Simulation summary

stannous telluride in P63/mmc | DFT (r2SCAN) (remark: doubtful: it includes the strain energy of another functional's geometry) | energy relative to the Cmcm structure: 123.5 meV/atom
orthorhombic caustic soda, started as P21/m | DFT (PBEsol) | energy relative to the Cmcm structure: 0.00 meV/atom